We ran rev-vdW-DF2 on the (0001) surface of TaGe2 in P6222 (11.2 Å film) (remark: doubtful: it includes the strain energy of another functional's geometry) and found that its surface energy is 2.0 J/m2.

We ran Stillinger-Weber (force field) on tetragonal Cd₄TeSe₂S in No. 111 and found that its shear modulus (Hill average) is 29.40 GPa, its Young's modulus (Hill average) is 74.26 GPa, its highest zone-centre vibration of the computed cell is 341.0 cm⁻¹, its energy of mixing from Cd4Se3S and Cd4Te3S in the P-43m structure is 10.78 meV/atom, its Poisson's ratio (Hill average) is 0.263 and its longitudinal speed of sound in a polycrystal is 4.039 km/s.

We ran DFT-LDA on orthorhombic TiNiSi in Pnma and found that its density of states within about 0.4 eV of the Fermi level is 0.565 states/eV per atom.

When a two-dimensional crystal of monoclinic ScVAs₂Br₂ in No. 6 (2 ML) is calculated with PBE+D3(BJ) (remark: doubtful), the electron affinity is 4.4 eV.